Computed values

According to r2SCAN meta-GGA, the Y₂NiRh(331) surface (space group Fm3̄m) (no spin) has a WF of 3.1 eV.
At the r2SCAN meta-GGA level, GdLuO3 (space group C2) shows a heat of formation of -3.8 eV per atom.
At the r2SCAN meta-GGA level, Ti3CN (space group C2/m) shows a net magnetization of 0.0 μ_B/atom.
According to the Boltzmann equation for a metal (r2SCAN, scaled by Ziman's formula, with PBEsol's spin-orbit correction), HfTi₂N (space group Cmmm) (spin-orbit: if heavy) has a r2SCAN Ziman electron-phonon resistivity at 77 K, SOC-corrected where applicable of 2.43 μΩ·cm.
According to r2SCAN meta-GGA, Sr5Ca4MgTe10 (space group P2/m) has a net magnetization of 0.0 μ_B/atom.
At the vdW-DF3-opt2 level, MoTe₂ (space group P3̄m1) shows a crystallographic density Dx of 7.75 g/cm^3, a formation energy with respect to competing phases of 56 meV per atom and a total DOS at the Fermi energy of 0.13 per eV per atom. In experiments on MoTe2 (hexagonal, P63/mmc), the density is 7.7 g/cm³ (298 K).
At the HSE06+D3 level, ScSbTe₃ (space group Pnma) shows a heat of formation of -0.8 eV per atom.
According to HSE06 hybrid DFT, ZnInGaGeAs₄ (space group I4̄) has a calculated Eg^dir of 0.86 eV, a crystallographic density Dx of 5.36 g/cm^3 and a formation energy with respect to competing phases of 8 meV per atom.
At the r2SCAN meta-GGA level, Sc₂HfC₂O (space group P3̄m1) shows a crystallographic density Dx of 7.03 g/cm^3, a formation energy with respect to competing phases of 20 meV per atom, an E_coh per atom of 7.20 eV per atom and a total DOS at the Fermi energy of 0.10 per eV per atom.
According to r2SCAN meta-GGA, the (110) surface of Pb2BiIn3S8 (space group C2/m) has a specific surface energy of 0.3 J/m2.
At the r2SCAN+rVV10 level, the Sr₂Th₂As₃P(112̄0) surface (space group R3̄m) shows a specific surface energy of 1.5 J/m2.
According to r2SCAN meta-GGA, CuSn₂SbTe₃Se (space group R3m) has a crystallographic density Dx of 6.32 g/cm^3 and an E_coh per atom of 2.98 eV per atom.
At the HSE06 hybrid DFT level, BaLaScZrO₆ (space group C2/m) shows a calculated Eg^dir of 5.17 eV and a bandgap calculated with spin–orbit coupling (SOC) of 5.14 eV.
According to r2SCAN meta-GGA, Ba₂ZrTeO₆ (space group R3m) has a net magnetization of 0.0 μ_B/atom.
At the DFT (PBEsol) level, Pr₂CuSn₄ (space group Pnma) (wavelength: 633, thickness: 10) shows a lowest principal plasma energy of 2.66 eV, a middle principal plasma frequency normalised by the highest of 0.94, a reflectance R at λ = 633 nm of 58 %, a −ε′/ε″ (633 nm) of 0.09, a L* of 80 and an a* (+ red, − green) of 0.00.
According to r2SCAN meta-GGA, Y₃Zr₉Pt₉Au₃Sb₁₆ (space group P1) has a shear modulus of elasticity of 49 GPa and a Young's modulus of 130 GPa.